DFT results

Q: What does rev-vdW-DF2 give for adsorbed OSiO on Mo(110)?
A: The shortest bond from adsorbate O to surface Mo is 2.12 Å, the shortest bond from adsorbate Si to surface Mo is 2.77 Å and the longest O-Si bond length within the adsorbate is 1.79 Å.